Calculated properties

| Formula | Symmetry | Method | E_form [eV atom⁻¹] |
|---|---|---|---|
| Ba2MoN2 | Pnma, orthorhombic | DFT-r2SCAN | -0.7 |
| O6RaSnW | Cmcm, orthorhombic | DFT-r2SCAN | -2.4 |
| CrIrNi2 | Pmma, orthorhombic | DFT-r2SCAN | -0.1 |
| InO5SiTb | C2/c, monoclinic | DFT-r2SCAN | -2.9 |
| CrRuSbO7 | P-1 | r2SCAN+U+rVV10 | -1.5 |
| La2Rh3C2 | P2/m | DFT-r2SCAN | -0.4 |
| F7FeV | Imma, orthorhombic | r2SCAN+U | -2.8 |
| Ru2CuSn | Pma2 | DFT-r2SCAN | 0.0 |